First-principles data

Experimentally, unstrained Au (Fm-3m) has a resistivity of 2.4 μΩ cm (bulk value) and an electron–phonon coupling constant of 0.13 (femtosecond pump-probe reflectivity). Experimentally, unstrained Au (fcc, Fm-3m) has a resistivity of 2.35 μΩ cm (293 K). At the r2SCAN level, Au (Fm-3m) (+1.5% uniaxial strain along [001]) (remark: doubtful: the k-mesh, or the interpolation on it, may be too coarse) shows a basal-plane ρ_e-ph at 300 K of 2.876 μΩ·cm, an e-ph resistivity at 300 K (I ∥ c) of 2.922 μΩ·cm, an electron-phonon interaction constant lambda of 0.212 and an electron MFP at 300 K of 30.57 nm.
At the PBEsol level, trigonal Ti1 W5 (P-3m1, trigonal) shows a basal-plane ρ_e-ph at 300 K of 4.750 μΩ·cm, an e-ph resistivity at 300 K (I ∥ c) of 5.607 μΩ·cm, an electron-phonon interaction constant lambda of 0.190 and an electron MFP at 300 K of 20.26 nm.
According to r2SCAN, AuAgSn (P4/nmm) has a basal-plane ρ_e-ph at 300 K of 10.62 μΩ·cm, an e-ph resistivity at 300 K (I ∥ c) of 13.44 μΩ·cm, an electron-phonon interaction constant lambda of 0.557 and an electron MFP at 300 K of 9.287 nm.
At the r2SCAN level, rhombohedral Pt1 W4 (R-3m, rhombohedral) shows a basal-plane ρ_e-ph at 300 K of 45.99 μΩ·cm, an e-ph resistivity at 300 K (I ∥ c) of 26.46 μΩ·cm, an electron-phonon interaction constant lambda of 0.650 and an electron MFP at 300 K of 3.242 nm.
At the r2SCAN level, tetragonal Al1 Au1 Ta1 (P4/nmm, tetragonal) shows a basal-plane ρ_e-ph at 300 K of 21.13 μΩ·cm, an e-ph resistivity at 300 K (I ∥ c) of 72.89 μΩ·cm, an electron-phonon interaction constant lambda of 0.506 and an electron MFP at 300 K of 5.214 nm.
According to r2SCAN, trigonal C1 Hf6 O2 (P-31m, trigonal) has a basal-plane ρ_e-ph at 300 K of 117.1 μΩ·cm, an e-ph resistivity at 300 K (I ∥ c) of 142.2 μΩ·cm, an electron-phonon interaction constant lambda of 0.861 and an electron MFP at 300 K of 1.702 nm.
According to r2SCAN, TiV2RuN4 (P-3m1) has a basal-plane ρ_e-ph at 300 K of 30.64 μΩ·cm, an e-ph resistivity at 300 K (I ∥ c) of 251.8 μΩ·cm, an electron-phonon interaction constant lambda of 0.619 and an electron MFP at 300 K of 2.938 nm.
At the r2SCAN level, hexagonal Ag3 Al2 Cu3 (P-62m, hexagonal) (on the lattice of Au3Ag3Al2) shows a basal-plane ρ_e-ph at 300 K of 18.66 μΩ·cm, an e-ph resistivity at 300 K (I ∥ c) of 12.10 μΩ·cm, an electron-phonon interaction constant lambda of 0.376 and an electron MFP at 300 K of 11.19 nm.